crystal & space group & case & functional & ionization potential [eV] \\
\hline
ScLiS$_{2}$ & P-6m2 & (11-20) slab, 8.7-Å-thick slab & r2SCAN & 5.33 \\
Zn$_{3}$SSe$_{2}$ & P3m1 & (11-20) slab, 8.0-Å-thick slab & LDA & 6.15 \\
KSbSe$_{2}$ & P2/c & (001) slab, 12.5-Å-thick slab & PBE & 4.89 \\
MgZnCl4 & P2/m & sheet, 2 layers & r²SCAN+D3(BJ) & 8.28 \\